Calculated properties

SeO2Cl2 [Fdd2] by r2SCAN+D3(BJ) → V/N 22.4 Å³ per atom
Ag4Ga [I-42m] by BEEF-vdW → DOS near E_F (about ±0.2 eV) 0.432 states/eV per atom